DFT results

[r2SCAN+rVV10] Ni2Re2W (Cmcm, No. 63): density = 17.07 g/cm³, energy above competing phases = 96 meV/atom, cohesive energy = 6.84 eV/atom, states at Fermi level = 0.82 per eV per atom
[r2SCAN+U] YFeO2 (R-3m): density = 4.67 g/cm³, energy above competing phases = 217 meV/atom